Simulation summary

Ga incorporated on the Sn sublattice (Ga(Sn)) (site 1 of 5) in tin carbide SnC (P3m1) (site fraction 1/15) was studied in PBEsol (remark: doubtful), where its net spin magnetisation per cell equals 0.116 Bohr magnetons and its maximum site-projected spin moment equals 0.014 Bohr magnetons.
Neutral interstitial Al (Al(i)) in gallium aluminum nitride GaAlN2 (Cm) (36-atom supercell) was studied in r2SCAN, where its net spin magnetisation per cell equals 1 Bohr magnetons and its maximum site-projected spin moment equals 0.060 Bohr magnetons.
Within PBEsol, a neutral Al vacancy (V(Al)) (site 1 of 3) in aluminum oxide Al2O3 (R-3) (70-atom supercell) is found to have a net spin magnetisation per cell of 3 Bohr magnetons and a maximum site-projected spin moment of 0.277 Bohr magnetons.
Within PBEsol, a neutral As vacancy (V(As)) (next to 2 Ti and 4 W) in titanium tungsten arsenide TiWAs2 (Imm2) (in-plane biaxial strain of +1%, (010)-oriented ({100} in the tetragonal setting), supercell size 36 atoms) (remark: doubtful) is found to have a net spin magnetisation per cell of 0.199 Bohr magnetons and a maximum site-projected spin moment of 0.019 Bohr magnetons.
In incorporated on the Pb sublattice (In(Pb)) (site 3 of 3) in zinc lead oxide ZnPb3O4 (P4mm) (dopant: In, 8.33%) was studied in PBEsol+D3, where its net spin magnetisation per cell equals 0.999 Bohr magnetons and its maximum site-projected spin moment equals 0.171 Bohr magnetons.
Mn incorporated on the Cd sublattice (Mn(Cd)) (next to 4 S) in HgCd2S2Se (P3m1) (site fraction 1/8) was studied in LDA (remark: doubtful), where its net spin magnetisation per cell equals 4.9 Bohr magnetons.
Sn incorporated on the Sb sublattice (Sn(Sb)) in In3As2Sb (P3m1) (site fraction 1/4) was studied in HSE06 (remark: doubtful), where its net spin magnetisation per cell equals 0.500 Bohr magnetons and its maximum site-projected spin moment equals 0.134 Bohr magnetons.
Bi incorporated on the W sublattice (Bi(W)) in a sheet of WSeTe (site fraction 1/12) was studied in PBEsol, where its net spin magnetisation per cell equals 1 Bohr magnetons and its maximum site-projected spin moment equals 0.160 Bohr magnetons.
Within LDA, a neutral W vacancy (V(W)) in tungsten molybdenum sulfide WMoS4 (R3m) (24-atom supercell) is found to have a net spin magnetisation per cell of 0.000 Bohr magnetons and a maximum site-projected spin moment of 0.000 Bohr magnetons.
Within revPBE+D3(BJ), Sb incorporated on the Si sublattice (Sb(Si)) (site 3 of 3) in Ge3Si3N8 (Pm) (site fraction 1/6) (remark: doubtful) is found to have a net spin magnetisation per cell of 0.500 Bohr magnetons and a maximum site-projected spin moment of 0.235 Bohr magnetons.
O incorporated on the N sublattice (O(N)) in willemite-II Si3N4 (site fraction 1/16) was studied in PBE (remark: doubtful), where its net spin magnetisation per cell equals 0.117 Bohr magnetons and its maximum site-projected spin moment equals 0.004 Bohr magnetons.
A neutral In vacancy (site 3 of 3) in In6P3As2Sb (P-4m2) (24-atom cell) was studied in WC (remark: doubtful), where its net spin magnetisation per cell equals 0.496 Bohr magnetons and its maximum site-projected spin moment equals 0.070 Bohr magnetons.
Au incorporated on the Zn sublattice (Au(Zn)) in zinc thallium gallium oxide ZnTlGaO4 (R3m) (site fraction 1/4) was studied in PBEsol+U (remark: doubtful), where its net spin magnetisation per cell equals 0.407 Bohr magnetons and its maximum site-projected spin moment equals 0.173 Bohr magnetons.
Pb incorporated on the Al sublattice (Pb(Al)) in AlBN2 (P-4m2) (site fraction 1/8) was studied in PBE, where its net spin magnetisation per cell equals 0.999 Bohr magnetons and its maximum site-projected spin moment equals 0.141 Bohr magnetons.
Within revPBE, a neutral As vacancy (V(As)) (site 4 of 5) in In4Al2As5Sb (Cm) (36-atom supercell) (remark: doubtful) is found to have a net spin magnetisation per cell of 0.205 Bohr magnetons and a maximum site-projected spin moment of 0.036 Bohr magnetons.
Within PBE, vanadium incorporated on the Mn sublattice in lithium cobalt manganese oxide LiCoMnO4 (Imma) (site fraction 1/4) is found to have a net spin magnetisation per cell of 9.958 Bohr magnetons and a maximum site-projected spin moment of 2.539 Bohr magnetons.
Within LDA, neutral Mo on the S site (Mo(S)) in MoSSe (P-6m2) (24-atom supercell at +2% (0001) epitaxial strain) is found to have a net spin magnetisation per cell of 2 Bohr magnetons and a maximum site-projected spin moment of 1.795 Bohr magnetons.
Vanadium incorporated on the Hf sublattice in barium zirconium hafnium oxide Ba3ZrHf2O9 (P4/mmm) (site fraction 1/4) was studied in RPBE (remark: doubtful), where its net spin magnetisation per cell equals 1 Bohr magnetons.
Within PBE+D3, a neutral In vacancy (V(In)) (next to 3 As and 1 P) in In2Ga2PAs3 (R3m) (32-atom supercell) is found to have a net spin magnetisation per cell of 0.953 Bohr magnetons and a maximum site-projected spin moment of 0.604 Bohr magnetons.
Within r2SCAN, N incorporated on the O sublattice (N(O)) (next to 1 Zr) in lead zirconium titanium oxide Pb2ZrTiO6 (P4mm) (site fraction 1/24) (remark: doubtful) is found to have a net spin magnetisation per cell of 1 Bohr magnetons.
C incorporated on the N sublattice (C(N)) (site 2 of 3) in yttrium aluminum nitride YAl7N8 (Cmmm) (dopant: C, 12.5%) was studied in PBE (remark: doubtful: the moment doesn't fit the electron count, so bands are partly filled on this k-mesh), where its net spin magnetisation per cell equals 0.544 Bohr magnetons and its maximum site-projected spin moment equals 0.171 Bohr magnetons.
Te incorporated on the I sublattice (Te(I)) in matlockite-type BaFI (P4/nmm) (site fraction 1/8) was studied in PBE, where its net spin magnetisation per cell equals 1 Bohr magnetons and its maximum site-projected spin moment equals 0.619 Bohr magnetons.
Within PBE, neutral interstitial P (P(i)) in gallium aluminum phosphide Ga4AlP5 (Cm) (30-atom supercell) is found to have a net spin magnetisation per cell of 1 Bohr magnetons and a maximum site-projected spin moment of 0.146 Bohr magnetons.
Neutral P on the Al site (P(Al)) in InAlPSb (P3m1) (36-atom supercell) was studied in r²SCAN0, where its net spin magnetisation per cell equals 0.000 Bohr magnetons and its maximum site-projected spin moment equals 0.001 Bohr magnetons.